DFT results

monoclinic LiInSi2O6 (space group Cc, monoclinic) by r2SCAN -> crystallographic density D_x 2.33 g/cm³, energy relative to competing phases 125 meV/atom, cohesion energy 5.57 eV per atom
Ba2TiGe2 (space group Ibam) by r2SCAN -> crystallographic density D_x 4.78 g/cm³, energy relative to competing phases 65 meV/atom, cohesion energy 3.94 eV per atom, N(E_F) 0.08 per eV per atom
trigonal SrZn2N2 (space group P-3m1, trigonal) by r2SCAN -> crystallographic density D_x 6.10 g/cm³, energy relative to competing phases -5 meV/atom, cohesion energy 3.29 eV per atom
calcite-type iron carbonate by r2SCAN -> crystallographic density D_x 3.98 g/cm³, energy relative to competing phases 23 meV/atom, cohesion energy 5.60 eV per atom [expt.: density 3.85 g/cm³ (siderite)]
monoclinic lithium indium chloride by r²SCAN+rVV10 -> crystallographic density D_x 2.82 g/cm³, energy relative to competing phases 21 meV/atom, cohesion energy 3.38 eV per atom
Y2Sc6O3 (space group I4/mmm) by r2SCAN -> crystallographic density D_x 4.09 g/cm³, energy relative to competing phases 209 meV/atom, cohesion energy 5.27 eV per atom, N(E_F) 0.76 per eV per atom
orthorhombic K2NaAlP2 (space group Ibam, orthorhombic) by vdW-DF3-opt2 -> crystallographic density D_x 2.13 g/cm³, energy relative to competing phases -59 meV/atom [expt.: K2NaAlP2 (phase not stated): density 2.1 g/cm³ (orthorhombic, X-ray density)]
DyPt2ZnSi (space group P4/nmm) by PBE -> crystallographic density D_x 11.98 g/cm³, N(E_F) 0.63 per eV per atom
InSe (space group C2/m) by vdW-DF3-opt2 -> crystallographic density D_x 5.54 g/cm³, energy relative to competing phases 19 meV/atom [expt.: InSe (rhombohedral, R3m): density 5.53 g/cm³]
monoclinic ordered ThTeBr0.5Cl1.5 (space group Cm, monoclinic) by r²SCAN+rVV10 -> crystallographic density D_x 6.07 g/cm³, energy relative to competing phases 53 meV/atom, cohesion energy 4.89 eV per atom
tetragonal Ba3MnNbO7 (space group I4mm, tetragonal) by r²SCAN+U -> crystallographic density D_x 6.22 g/cm³, energy relative to competing phases 35 meV/atom, N(E_F) 0.17 per eV per atom
orthorhombic cesium tetrachlorochromate(II) (space group Cmce, orthorhombic) by r²SCAN+U+rVV10 -> crystallographic density D_x 3.49 g/cm³, energy relative to competing phases -14 meV/atom